{"compound": "BiSbTe3", "space_group": "P2/m", "system": "interstitial Cu, an ordered alloy", "method": "DD-RSH-CAM", "remark": "a lower state may be missing; this method missed its lab check", "q_max (stable charge states) [e]": 1, "minimum stable charge q_min [e]": 0.00}
{"compound": "tetragonal (P42/nmc) Hf0.5Zr0.5O2 with Sc on 9.38% of the cation sites and V on 9.38% of the cation sites", "system": "stress-free, one quasi-random Hf13Zr13Sc3V3O64 cell", "method": "DFT-LDA", "remark": "not checked against measurements", "shortest pseudocubic lattice parameter [Å]": 4.986, "bpc (apc ≤ bpc ≤ cpc) [Å]": 5.032, "longest pseudocubic lattice parameter [Å]": 5.117}
{"compound": "reaction Mo((CH3)3CN)2(N(CH3)2)2* → Mo((CH3)3CN)2(N(CH3)2)* + N(CH3)2* on Mo(321) precovered with 1.8 (CH3)3CN per nm²", "system": "A = 1.67 nm²", "method": "harmonic transition-state theory on RPBE//rev-vdW-DF2", "remark": "may be too fast, as any rise to the separated fragments isn't counted", "log10 of the unblocked reaction probability per gas-surface encounter at 300 °C (no blocking by the layer)": -30.9}
{"compound": "HCOO adsorbed on Ru(0001) precovered with 2.9 CH2CHCH2 per nm²", "system": "1.02 nm² cell", "method": "RPBE//rev-vdW-DF2", "remark": "the same calculation in rev-vdW-DF2 missed its lab check on clean surfaces", "ΔEf (vs. H2O(g), CH4(g), H2(g)) [eV]": 1.56, "shift in adsorption energy vs. the clean surface (positive if weaker) [eV]": -0.01}
{"compound": "an adlayer of atomic Ni on Al-terminated Ni2Al3(10-11)", "system": "1.21 nm² cell", "method": "optB88-vdW//rev-vdW-DF2", "remark": "not checked against measurements; at best metastable in rev-vdW-DF2", "integral formation energy per adsorbate at 24.0 nm⁻², Ni(s) reference [eV]": 0.04}
{"compound": "HfO2 (hafnium dioxide)", "space_group": "#29", "system": "fluorine substitutional on oxygen adjacent to a fluorine substitutional on oxygen, charge -1, spin 1/2, on the O site with 3 Hf at a mean 2.10 Å and the O site with 4 Hf at a mean 2.18 Å, about C1 symmetry, nucleus: Hf with 6 O at 2.09 to 2.26 Å, 3.19 Å from the atom with the most spin", "method": "HSE", "remark": "hardly checked against measurements for such a metal; this charge is never the stable one; the electron may be partly the host's own; the orbital term is left out, and may be large; the isotropic part lacks core polarization", "¹⁷⁷Hf HFC principal value Aii (lowest in magnitude) [MHz]": -18.7, "principal component of A(¹⁷⁷Hf) with the second-largest magnitude [MHz]": -37.7, "¹⁷⁷Hf HFC principal value Aii (greatest in magnitude) [MHz]": -39.5}
{"compound": "(Gd, Ta) co-doped anatase TiO2 (1 Gd_Ti + 1 Ta_Ti in 16 f.u.)", "system": "most stable arrangement identified, P1 cell fully relaxed at 0 GPa, ideal anatase axis convention with a ≤ b", "method": "GGA-PBEsol", "remark": "not checked against measurements; includes local shifts around the defects", "mean polar off-centring of titanium along the a axis [Å]": 0.016, "average polar displacement of Ti along b [Å]": 0.009, "c component of the average Ti polar displacement [Å]": 0.007}
{"compound": "amorphous oxide with a metal composition of In:Ga:Zn = 5:1:3", "system": "O atom (bonded to 2 In and 1 Zn; 2.95 Å from the defect) at an O vacancy (charge +2; the missing O was bonded to 1 In and 3 Zn; nearest metals Zn at 2.2 Å, In at 2.2 Å, Zn at 2.3 Å, Zn at 2.3 Å and In at 2.8 Å)", "method": "LAK on r²SCAN geometries", "remark": "such values missed their lab check; a learned potential made the glass", "¹⁷O quadrupole coupling constant (C_Q) [MHz]": 4.20}
{"compound": "Ir (iridium)", "space_group": "#225", "system": "(3 3 -1) free surface, stepped surface with (110) terraces, unreconstructed", "method": "r²SCAN+rVV10 on rescaled PBEsol geometries", "remark": "not checked against measurements", "surface formation energy [J m-2]": 3.34}
{"compound": "CoAl (cobalt aluminide)", "space_group": "#221", "system": "under uniaxial compression along [111], all other stress components relaxed", "method": "GGA-PBEsol", "remark": "past the first instability in r2SCAN", "true stress in compression at 30% strain [GPa]": 410.1}
{"compound": "WC (tungsten carbide)", "space_group": "#187", "system": "WC structure, under uniaxial compressive stress along [2-1-10]", "method": "r²SCAN", "minimum phonon frequency over q-points commensurate with a small supercell at a compressive strain of 20% (excluding acoustic modes at Γ, imaginary given as negative) [THz]": 3.16}
{"compound": "an O vacancy near the interface of HfO2/SiO2 on Si(110)", "system": "0.1 Å into the amorphous HfO2 from interface 2, the first interface of SiO2 with HfO2, at a site bonded to 2 Hf + 1 Si", "method": "HSE", "remark": "one site in one model; a nearby site is lower; a lower state of another sort isn't counted; a lower structure may be missing; this method missed its lab check; includes rebonding", "ΔQ (+2/+1) [amu^½ Å]": 10.6}
{"compound": "Ge-substituted Pbca Hf0.75Zr0.25O2 (antipolar orthorhombic), Ge/(all cations) = 3.12%", "system": "zero pressure, one Hf23Zr8GeO64 SQS", "method": "HSE06 on r²SCAN+rVV10 geometries", "remark": "not checked against measurements", "HOMO energy relative to the polar Pca2_1 phase, anion-aligned [eV]": 0.05, "lowest unoccupied level relative to that of the polar Pca21 phase, aligned at the anions [eV]": -0.37}
{"compound": "OH/H-terminated Si(100)-(2×1) (one of each per dimer, all OH on the same side of the dimer row)", "system": "N atom (in a molecule with no bond to the surface; bonded to 3 C; accepting an H bond from O) of intact adsorbed NEt3, adsorption density 0.85 nm⁻²", "method": "HSE06 ΔSCF on r²SCAN+rVV10 geometries", "remark": "not checked against measurements; the surface is metastable, as it has a lower form", "core-level N 1s binding-energy shift (relative to N bonded to 3 C in gaseous NEt3) [eV]": -0.05}
{"compound": "amorphous In-Zn-O with In:Zn = 1:2", "system": "Zn atom (bonded to 4 O; 2.45 Å from the defect) at interstitial H (charge +1; as a hydroxyl; nearest metals Zn at 2.3 Å, Zn at 2.4 Å, Zn at 2.5 Å, In at 2.6 Å and Zn at 2.7 Å)", "method": "HSE06 on r²SCAN geometries", "remark": "such values missed their lab check; a learned potential made the glass; includes a lasting rearrangement of the glass", "⁶⁷Zn quadrupole coupling C_Q (eQV_zz/h) [MHz]": 14.6}
{"compound": "3C-silicon carbide", "space_group": "#216", "system": "rhodium substitutional on silicon, 3C polytype, charge -1, spin 1, about Cs symmetry, nucleus: C with 3 Si at 1.84 to 1.87 Å and 1 Rh at 2.02 Å, 2.02 Å from the atom with the most spin, the lower in isotropic coupling's size of 2 such", "method": "HSE", "remark": "the ground state is unsure", "carbon-13 contact hyperfine coupling [MHz]": 1.49, "axial component b of the carbon-13 hyperfine tensor (A∥ = a + 2b) [MHz]": 4.16, "Voronoi spin population of the atom [electrons]": 0.111, "spin-up minus spin-down s occupation in the atom's PAW sphere [electrons]": 0.002, "spin-up minus spin-down p occupation in the atom's PAW sphere [electrons]": 0.043}
{"compound": "amorphous Ga-Zn-O with Ga:Zn = 2:1", "system": "Zn atom (bonded to 4 O; 2.54 Å from the defect) at interstitial H (charge +1; as a hydroxyl; nearest metals Zn at 2.4 Å, Zn at 2.5 Å, Ga at 2.6 Å, Zn at 2.7 Å and Ga at 3.0 Å)", "method": "HSE06 on r²SCAN geometries", "remark": "such values missed their lab check; a learned potential made the glass; includes a lasting rearrangement of the glass", "⁶⁷Zn quadrupole coupling C_Q (eQV_zz/h) [MHz]": 16.4}
{"compound": "SiO2/GaN (polar faces)", "system": "O atom (bonded to 1 Si at 1.62 Å and 1 Ga at 1.82 Å with an angle of 125°; 2.7 Å from the defect's centre; 1.0 Å into the amorphous SiO2 from the interface at the Ga face (0001) of GaN) at an O vacancy (charge 0; 0.7 Å into the amorphous SiO2 from the interface at the Ga face (0001) of GaN) in a stack", "method": "PBEsol ΔSCF on HSE06 geometries", "remark": "atoms' shifts narrowly missed their lab check; one small model of the interface", "O 1s CLS vs. mean BE inside defect-free a-SiO2 [eV]": -1.68, "O 1s ΔBE (initial-state part, ref. mean BE inside a-SiO2 without the defect) [eV]": -0.40, "core-hole relaxation contribution to the O 1s chemical shift vs. the defect-free a-SiO2 interior average [eV]": -1.28}
{"compound": "interstitial O atom in the vicinity of the a-ZrO2/a-Al2O3 interface", "system": "at a depth of 2.6 Å in amorphous Al2O3 from interface 2, bonded to 2 Al + 1 O for q = +2 and to 3 Al for q = -2", "method": "HISS", "remark": "one site in one model; a metastable level in HSE06; the defect moves or rebonds away from this site; not converged with the cell's size; its depth differs with its charge; the same calculation in HSE06 missed its lab check", "ε(-1/-2) − E_VBM, a-ZrO2 [eV]": 2.22}
{"compound": "Ti2N", "space_group": "P42/mnm", "system": "interstitial In", "method": "r²SCAN", "remark": "not checked against measurements; a lower, disordered structure isn't counted", "dissolution energy of In, referenced to bulk In [eV]": 6.77}
{"compound": "α-cristobalite SiO2(101) with 4.9 single silanols per nm²", "system": "band of the torsion of OH bonded to Si (one mode per cell) at the reacting site after the step Mg-O-H* + Hf(NMe2)4 → Mg-O-Hf(NMe2)3* + HNMe2 (earlier: MgCp2 binds at O-H and loses Cp as CpH, then H2O replaces the grafted group's Cp with OH, releasing CpH), 1.6 nm² cell", "method": "r²SCAN+rVV10", "remark": "not checked against measurements; the product may have lower forms", "infrared band strength per cell for out-of-plane polarisation [km/mol]": 8.3}
{"compound": "3C-gallium(III) phosphide", "system": "silicon substitutional on gallium adjacent to a silicon substitutional on gallium, charge +1, spin 1/2, about C2v symmetry, nucleus: Ga with 4 P at 2.34 to 2.37 Å, 3.86 Å from the atom with the most spin, mean of 2 alike", "method": "PBEsol on HSE06 geometries", "remark": "the isotropic part lacks core polarization", "A_iso(⁶⁹Ga) [MHz]": 221, "axial hyperfine coupling constant b of ⁶⁹Ga (with A∥ = a + 2b) [MHz]": 7.36}
{"compound": "O diffusion along the coincidence interface of W(110) with N-terminated TiN(111)", "system": "matched at 14:13 surface cells, rotated by 0.8°, TiN strained by 0.8% and -2.2%", "method": "RPBE", "remark": "the same calculation in r2SCAN missed its lab check; an idealized interface", "energy change on segregation from the lowest-energy site in bulk W (negative if energetically favourable) [eV]": -2.54}
{"compound": "amorphous In-Zn oxide (In:Zn = 1:5)", "system": "O atom (bonded to 4 Zn at 1.88 to 2.02 Å) (the higher in coupling of 2 such), defect-free, quenched sample 6", "method": "r²SCAN with semicore states", "remark": "such values missed their lab check; a learned potential made the glass", "¹⁷O quadrupole coupling constant (C_Q) [MHz]": 1.37}
{"compound": "gaseous CHFI", "system": "name: fluoroiodomethyl radical", "method": "binary-encounter-Bethe (BEB) theory on G0W0 levels//ωB97X-D3(BJ)", "remark": "not checked against measurements", "electron energy at which the ionization cross section peaks [eV]": 70}
{"compound": "reaction Ti(CH3)2Cp2* → Ti(CH3)2(Cp)* + (Cp)* on Si-terminated TiSi(210) (axes b < c < a)", "method": "harmonic transition-state theory on RPBE//rev-vdW-DF2", "remark": "DFT didn't follow the whole path; the saddle is mainly another motion than the bond's breaking", "300 °C reverse rate constant per site at unit coverages, log10(k/s⁻¹)": -3.0, "reactive sticking coefficient at 300 °C (log10)": -20.0}
{"compound": "hydrogen-passivated Ge(100)-2×1 surface with one hydrogen atom on each dimer atom", "system": "etch step (*Ge)2(*GeH)Ge• + CH3F(g) → (*Ge)2(*GeH)GeF + CH3(g) (the dangling bond taking F from CH3F), in-plane cell area of 1.28 nm²", "method": "r²SCAN+rVV10", "remark": "its k-points omit Γ, so the gap may be too wide", "highest occupied orbital energy of the initial slab on the absolute vacuum scale [eV]": -4.93, "E_LUMO (slab, before reaction, vs. vacuum) [eV]": -4.18, "slab HOMO energy vs. vacuum after reaction, with any gas-phase product removed [eV]": -5.22}
{"compound": "regular Si-Si bond with added H and F near the interface of Si4O5N2 on Si(001)", "system": "depth in Si = 1.0 Å, relative to interface 1", "method": "HSE", "remark": "one site in one model", "net spin polarization N↑ − N↓ in charge state 0 [μ_B]": 0.00}
{"compound": "reactant adduct in the vapor-phase ligand-exchange step ReF6 + AlCl3 → ReClF5 + AlCl2F", "system": "spin-1/2 state", "method": "ωB97X-D3(BJ)", "ΔS(298 K, 1 bar) relative to separated reactants [J/(mol K)]": -151.3, "net charge of the first reactant fragment from Hirshfeld population analysis [e]": 0.29, "net spin population on the first reactant fragment": 1.00}
{"compound": "SiMe3(NMe2) adsorbed on GaAs(110), with one OH on each top Ga and one H on each top As", "system": "intact molecule, surface coverage 0.74 nm^-2", "method": "r²SCAN+rVV10", "remark": "the surface is metastable, as it has a lower form; at best metastable, as a reacted form is lower in r2SCAN+rVV10", "shortest H···N hydrogen-bond distance (surface O-H donor) [Å]": 1.83, "largest Si-N bond length change, adsorbed minus free molecule [Å]": 0.017, "largest C-N bond length change, adsorbed minus free molecule [Å]": 0.013, "largest Si-C bond length change, adsorbed minus free molecule [Å]": -0.012}
{"compound": "monoclinic zirconium oxide", "space_group": "#14", "system": "calcium substitutional on zirconium adjacent to a silicon substitutional on zirconium, charge -1, spin 1/2, about C1 symmetry, nucleus: O with 1 Si at 1.69 Å, 1 Zr at 2.16 Å and 1 Ca at 2.61 Å, 2.13 Å from the atom with the most spin", "method": "HSE", "remark": "this charge is never the stable one", "isotropic part of the ¹⁷O hyperfine tensor [MHz]": -73.0, "anisotropic part b of the ¹⁷O hyperfine interaction (A∥ = a_iso + 2b) [MHz]": -52.5, "¹⁷O quadrupolar coupling constant CQ [MHz]": 5.87, "asymmetry of the EFG tensor": 0.22, "Voronoi spin population of the atom [electrons]": 0.313, "spin-up minus spin-down s occupation in the atom's PAW sphere [electrons]": 0.011}
{"compound": "Mo2C (dimolybdenum carbide)", "space_group": "#60", "system": "ζ-Fe2N type, a < c < b, shear system (010)[001] with the other five stress components relaxed", "method": "r²SCAN", "shear-induced dilatation at 1.4% shear strain [%]": 0.0, "shear-induced dilatation at 3.5% shear strain [%]": 0.1, "shear-induced dilatation at 7% shear strain [%]": 0.2, "shear-induced dilatation at 10.5% shear strain [%]": 0.5, "shear-induced dilatation at 14% shear strain [%]": 0.9, "shear-induced dilatation at 17.5% shear strain [%]": 1.2}